Compound & Symmetry & Method & Remark & Mixing energy relative to La₃LuO₆ and Y₃LuO₆ in the Cm structure [meV per atom] \\
\hline
LuYLa₂O₆ & Cm & PBE & doubtful: the cell and its end members may not have kept one structure & 12.68 \\